Calculated properties

Compound & Space group & Method & Calculated bandgap [eV] \\
\hline
KNa$_8$V$_3$O$_3$S$_9$ & P2$_1$, no. 4 & PBEsol & 1.9 \\